* silicon-rich hydrogenated amorphous silicon nitride (SiN:H) with 13% H (modelled as Si52N56H16), reaction Si-H + H2 → Si-H + H2 of one molecule with one Si-H bond, at one 1.5 Å bond picked for a low transition state, with the attacked Si bonded to 1 H, 1 N and 2 Si, and the leaving H to 1 Si: PBE0-D3(BJ) on r2SCAN+rVV10 geometries (remark: barely checked against measurements; the glass is a bond-switching model; probably about 0.2 eV too low, to judge by coupled cluster on molecules; a higher saddle may lie on the way) transition-state energy relative to the gas-phase molecule and pristine glass 2.23 eV, activation energy relative to the molecule's lowest-energy state next to the bond 1.03 eV